DFT results

compound & space group & system & theory & E$_{surf}$ [J/m²] \\
\hline
(100) Zn$_3$S$_2$Se surface & Imm2 & 9.6 Å thin film & PBEsol+D3(BJ) & 0.82 \\